| Crystal | Symmetry | Functional | Remark | Compression modulus [GPa] |
|---|---|---|---|---|
| Br5 Cl1 Cs2 Ga2 | P1, triclinic | PBEsol | - | 7 |
| Cr3 S3 Se3 V1 | P1, triclinic | PBEsol | not the ground state | 68 |
| Rh5 Ru1 | P4/mmm, tetragonal | PBEsol | - | 304 |
| La1 Li2 O4 Rh1 | P2/m, monoclinic | PBEsol | - | 90 |